Computed values

At the PBE level, ordered In0.5Al0.5P0.5Sb0.25As0.25 (space group Pm) shows an energy of mixing from InAlPAs and InAlPSb in the R3m structure of 7.769 meV/atom.